| formula | case | method | remark | ε(+3/+2) − E_VBM of bixbyite In2O3 [eV] | ε(+3/0) − E_VBM of bixbyite In2O3 [eV] | ε(+2/0) − E_VBM of bixbyite In2O3 [eV] |
|---|---|---|---|---|---|---|
| nitrogen-decorated oxygen vacancy close to the a-Al2O3/bixbyite-In2O3(001) interface | 0.0 Å into the bixbyite In2O3 from interface 1 | HSE06 | one site in one model; includes a wider rearrangement of the stack; this method missed its lab check | 1.45 | 1.52 | 1.55 |